Calculated properties

formula	system	method	remark	isotropic ²⁷Al hyperfine coupling a [MHz]	axial ²⁷Al hyperfine coupling b (A∥ = a + 2b) [MHz]
corundum (aluminium oxide)	complex formed by Zr incorporated on the Al sublattice and Zr incorporated on the Al sublattice, charge -1, spin 1/2, about Ci symmetry, nucleus: Al with 6 O at 1.85 to 2.00 Å, 3.55 Å from the atom with the most spin, mean of 2 alike	r²SCAN on HSE06 geometries	the isotropic part lacks core polarization	6.88	0.53
w-aluminium nitride	complex formed by Sc incorporated on the Al sublattice and the N vacancy, charge -1, spin 1, about Cs symmetry, nucleus: Al with 4 N at 1.86 to 1.90 Å, 5.3 Å from the atom with the most spin, mean of 2 alike	r²SCAN on HSE06 geometries	the isotropic part lacks core polarization	14.1	0.95